Simulation summary

[PBE0-D3(BJ)/SMD//B3LYP-D4] Si-O bond rupture in the Si(CH2CH2CF3)(OH)2-OSiH3 model cluster by acid hydrolysis with H3O⁺(aq), representing a low-k film or a silane monolayer, associative attack at 1 molar etchant, with 3 more water molecules included explicitly (remark: this method missed its lab check; probably too high, as the hydronium must stay beside the bond): Gibbs free energy of the reactant complex relative to the separated reactants at 25 °C = 37.5 kJ mol⁻¹, relative Gibbs free energy of TS1 (Si-O bond forming and 2 H transfers, 25 °C, separated reactants set to zero) = 94.9 kJ mol⁻¹, G(adduct intermediate) − G(separated reactants) at 25 °C = 85.6 kJ mol⁻¹, Gibbs free energy ΔG at 25 °C of the second transition state, in which the Si–O bond breaks and H is transferred, referenced to infinitely separated reactants = 96.3 kJ mol⁻¹, Gibbs energy ΔG of the post-reactive complex relative to the reactants at infinite separation (25 °C) = 48.0 kJ mol⁻¹
[RPBE on r2SCAN geometries] Ga-for-W substitution in amorphous W39Si23N38, average over sites (remark: not checked against measurements; a learned potential made the glass; some hops don't start from their lowest state; some hops end in hardly any well; sites were chosen for an easy hop of the host's atom): activation barrier for a jump into an adjacent vacant W site = 0.36 eV, ΔQ relative to W self-diffusion (ΔEm − Eb, vacancy mechanism, Eb > 0 for attraction) = -1.35 eV
[r²SCAN] non-crystalline In–Ga–Zn oxide with [In]:[Ga]:[Zn] = 3:1:1, Ga atom (bonded to 4 O; 3.51 Å from the defect) at an O vacancy (charge +2; the missing O was bonded to 2 In and 1 Ga; nearest metals Ga at 1.8 Å, In at 2.0 Å, In at 2.5 Å, In at 3.4 Å and Zn at 3.5 Å) (remark: such values missed their lab check; a learned potential made the glass; includes a lasting rearrangement of the glass): NQCC C_Q for Ga-71 = -16.5 MHz, quadrupolar asymmetry parameter ηQ = 0.60
[HSE06 on r2SCAN geometries] Ga-Zn-O in the amorphous phase (Ga:Zn at. ratio 5:1), Zn atom (neighbours O at 1.88, 1.91, 2.01 and 2.31 Å; nearest metal Ga at 2.89 Å; 2.7 Å from the defect) at interstitial H (charge +1; as a hydroxyl; nearest metals Ga at 2.4 Å, Ga at 2.4 Å, Ga at 2.6 Å, Zn at 2.7 Å and Zn at 3.1 Å) (remark: such values missed their lab check; a learned potential made the glass; the sign means little, as η is near 1): ⁶⁷Zn quadrupolar coupling constant C_Q = -39.7 MHz, quadrupolar asymmetry parameter ηQ = 0.93
[r2SCAN+rVV10] HF-modified β-Ga2O3(010) (2.9 HF nm⁻² adsorbed, hydroxylated starting surface with terminal/bridging OH = 5.8/5.8 nm⁻²), surface unit cell of 1.37 nm² (remark: the starting surface has a lower form): valence band edge of the top half of the slab, referenced to the vacuum level = -6.96 eV, lowest unoccupied eigenvalue of the upper half of the slab, aligned to the vacuum level = -3.42 eV
[r²SCAN] gallium antimonide, O on the Sb site, total magnetic moment 1 μB for q = 0 and 0 μB for q = -1, metastable configuration at q = -1 (remark: one charge is never the lowest (negative U)): configuration coordinate displacement ΔQ for the 0/-1 transition = 4.60 amu^½ Å, largest single-atom relaxation between charge states 0 and -1 = 0.45 angstrom
[r2SCAN+rVV10] short-circuited metal-ferroelectric-metal capacitor with (001)-oriented Pca21 HfO2 and IrAl(110) electrodes, 8 cation planes thick, CsCl-type IrAl strained to fit the film, abrupt single-domain model, polarization counted from cubic fluorite, polarized from bottom to top, with one O moved from the film's outermost layer into the electrode at the top interface, one per 79 Å², neutral cell, planes counted from the interface that the polarization points away from (remark: not checked against measurements): layer-averaged cation Bader charge (cation layer 1) = 2.52 e, layer-averaged cation Bader charge (cation layer 2) = 2.65 e, layer-averaged cation Bader charge (cation layer 3) = 2.65 e, layer-averaged cation Bader charge (cation layer 4) = 2.66 e, layer-averaged cation Bader charge (cation layer 5) = 2.66 e, layer-averaged cation Bader charge (cation layer 6) = 2.66 e
[PBEsol (partly with r2SCAN force constants) + T-matrix and Boltzmann transport] zinc oxide, Sr on the Zn site, uncharged defects at 1E20/cm3, mean over crystal directions (remark: the same calculation in r2SCAN missed its lab check): lattice thermal conductivity κL at 200 K = 42.8 W/m·K, lattice thermal conductivity κL at 400 K = 22.1 W/m·K, lattice thermal conductivity κL at 600 K = 14.5 W/m·K
[spin-polarized r2SCAN+rVV10 on geometries relaxed without spin] short-circuited TiN(111)/wz-AlN(0001)/TiN(111) heterostructure with each electrode terminated by its Ti plane, 8 cation planes thick, rock-salt TiN strained to fit the film, abrupt single-domain model, with 1 N added for each outermost cation at its top interface, polarized away from the top interface (remark: not checked against measurements; an electrode reconstructed; includes any change in the interface's reconstruction): formation energy with respect to the stoichiometric interface and N2 at 0 K, without corrections = -0.88 eV per N added
[RPBE//r2SCAN+rVV10] Si0.5Ge0.5(100)-2×1 with one H saturating the dangling bond of each dimer atom, etch step (*Si)GeH3 + *Ge-H → *Si + *Ge + GeH4(g) (GeH4 leaving, with a neighbour's H; once the site has reacted with 2 H2), scission of the 2.40 Å bond at the Ge with starting bonds Ge-H 1.53, 1.53, 1.54 Å and Ge-Si 2.40 Å, in-plane cell area 1.22 nm² (remark: r2SCAN+rVV10 missed its lab check on barriers; one random arrangement of the alloy): energy barrier = 1.41 eV
[PBEsol on r2SCAN+rVV10 geometries] a shorted capacitor of wurtzite AlN (0001) between Pt(111) electrodes, 8 cation planes thick, fcc Pt strained to fit the film, single domain, with 1/3 F added for each outermost cation at its top interface, polarized away from the top interface (remark: not checked against measurements; an interface reacted): out-of-plane electric field Ez inside the film (negative if antiparallel to P) = 2.4 MV/cm
[ωB97M-V/SMD//B3LYP-D4] aqueous cleavage of the Si-O bond of Si(OH)2-O in the ring Si(OH)2O(SiH2O)2 (a cluster model of strained SiO2) by F⁻ with NH4⁺, 1 M pre-complexed etchant, +3 explicit H2O, associative route (remark: this method missed its lab check): Gibbs free energy of the reactant complex relative to the separated reactants at 25 °C = 14.6 kJ mol⁻¹, free energy of the Si–F bond-forming transition state TS1 relative to the isolated reactants at 25 °C = 32.6 kJ mol⁻¹, G(adduct intermediate) − G(separated reactants) at 25 °C = 19.2 kJ mol⁻¹, Gibbs free energy of TS2 (Si–O bond cleavage) relative to the separated reactants at 25 °C = 46.6 kJ mol⁻¹, Gibbs energy ΔG of the post-reactive complex relative to the reactants at infinite separation (25 °C) = 14.3 kJ mol⁻¹
[r2SCAN+rVV10] hydrogen-free a-SiOC containing 9 at.% carbon (Si42C10O64 cell), reaction Si-C + HCl → Si-Cl + H-C of one molecule with one Si-C bond, at a representative 1.89 Å Si–C bond, with the attacked Si coordinated by 2 O and 2 C, and the leaving C by 4 Si at 84°, 103° and 112° to that bond (remark: this method missed its lab check on reaction energies; the glass is a bond-switching model; other bonds change too): net reaction energy E_rxn (reference: molecule in vacuum and empty glass matrix, negative values favorable) = 1.91 eV
[r2SCAN with a full core hole] am-InGaZnO4, O atom (neighbours Ga at 1.87 Å (which has 4 O), In at 2.09 Å (6 O), In at 2.22 Å (6 O)), non-defective cell, melt-quench realization 8, spectrum broadened by 1 eV, photon energies calibrated using the experimental ZnO peak (remark: not checked against measurements; a learned potential made the glass): maximum cross-section σ_max of the 1st of 3 O K-edge absorption peaks = 0.76 Mb, O K-edge absorption cross section at the 2nd of 3 peaks = 1.06 Mb, peak absorption cross section σ_peak at the oxygen K edge (3rd peak out of 3) = 0.41 Mb
[GGA-PBEsol] 4H-SiC(0001) with one Si–OH bond at every outermost Si atom, band of the bend of OH bonded to Si (the higher in wavenumber of 2 such; one mode per cell) at the reacting site after the step O-H* + SiMe3(NMe2) → O-SiMe3* + HNMe2, 1.0 nm² supercell (remark: not checked against measurements; an idealized termination; the product may have lower forms): out-of-plane IR intensity per cell = 13 km/mol
[r²SCAN] amorphous In-Ga-Zn oxide (In:Ga:Zn = 1:1:2), In atom (neighbours O at 2.12, 2.12, 2.31 and 2.32 Å; nearest metal Zn at 3.01 Å; 1.96 Å from the defect) with the most spin in its sphere at an O vacancy holding one H (charge 0; as H on metal; the missing O was bonded to 2 In and 2 Zn; nearest metals In at 2.0 Å, Zn at 2.1 Å, In at 2.2 Å, Zn at 2.2 Å and Zn at 3.5 Å) (remark: a learned potential made the glass; this form is never the stable one in HSE06): s contribution to the local spin moment in the PAW sphere = 0.181 electrons, p spin population ρp inside the atom's PAW sphere = 0.096 electrons, nd↑ − nd↓ in the atom's PAW sphere = -0.002 electrons